{"compound": "gaseous CoH(cod)", "system": "name: (1,5-cyclooctadiene)hydridocobalt", "method": "binary-encounter-Bethe (BEB) theory on G0W0 levels//ωB97X-D3(BJ)", "remark": "not checked against measurements; a ground state's spin is unsure", "total ionisation cross section σ_ion for 50 eV electrons [Å²]": 23.9, "total ionisation cross section σ_ion for 70 eV electrons [Å²]": 25.5, "total ionisation cross section σ_ion for 100 eV electrons [Å²]": 25.2, "total ionisation cross section σ_ion for 200 eV electrons [Å²]": 20.7, "total ionisation cross section σ_ion for 500 eV electrons [Å²]": 12.7, "total ionisation cross section σ_ion for 1000 eV electrons [Å²]": 7.84}